Formula & Space group & System & Method & Remark & Result \\
\hline
TiSiC2 & P3m1 & (11-20) surface, 8.1 Å film & DFT (PBEsol) & - & VBM depth below vacuum 4.38 eV \\
InAlS₃ & R32, rhombohedral & - & RPBE & doubtful: it includes the strain energy of another functional's geometry & enthalpy of formation -0.63 eV per atom \\
TaWS3Se & P3m1 & - & r2SCAN meta-GGA & doubtful & average DOS within approximately ±0.4 eV of the Fermi level 0.334 states/eV per atom \\
HfNiGeSi(010) surface & P2₁/m, monoclinic & 7.3 Å thin film & DFT (PBE) & doubtful: it includes the strain energy of another functional's geometry & surface formation energy 1.64 J/m2 \\
GaAl₂Bi₃(010) surface & Imm2, orthorhombic & 20.2 Å thin film & r2SCAN meta-GGA & - & nearest-neighbor distance averaged over all atoms 2.748 Å; slab thickness between the outermost nuclei 18.58 Å; closest atom–atom distance 2.724 Å \\
Ti₄CN₃(110) surface & P4/mmm, tetragonal & 4.3 Å thin film & DFT (PBE) & - & calculated electronic band gap 0.00 eV \\
TiMo₅(100) surface & P2/m, monoclinic & 11.0 Å thin film & DFT (PBE) & - & E_vac − E_F 3.85 eV \\
h-ZrRuP & P-62m & (10-10) surface, 16.7 Å film & DFT (PBE) & - & E_vac − E_F 3.55 eV \\